{"formula": "Th4SiGe3Se4", "sg": "C2/m", "xc": "r2SCAN", "average bond length from Si to its 8 closest atoms [Å]": 2.968, "average bond length from Ge to its 8 closest atoms [Å]": 2.975}
{"formula": "Li3Ti3Ir3SnSi2", "sg": "Imm2", "xc": "r2SCAN", "average bond length from Si to its 8 closest atoms [Å]": 2.588}